DFT results

Au3Al3Se5S in Cm by r²SCAN+SOC -> energy of mixing from AuAlS2 and AuAlSe2 in the R-3m structure 7.144 meV/atom